{"formula": "[Al(C₄H₃O₆)(H₂O)₃] dissolved in water", "case": "octahedral, singlet, ligand bound by 1 alcohol O and 2 carboxyl O, protonated at alcohol O; ligand, in any protonation state: L-tartrate", "xc": "ωB97M-V/SMD//B3LYP-D4 with no outer waters", "Wiberg bond order from Al to the ligand's alcohol O": 0.50, "smallest Wiberg index between aluminum and a coordinated carboxyl oxygen": 0.40, "maximum bond order (Wiberg) between Al and a coordinated carboxyl O": 0.41, "WBI_min(Al–OH2)": 0.33, "largest Al–O(water) Wiberg bond index": 0.34}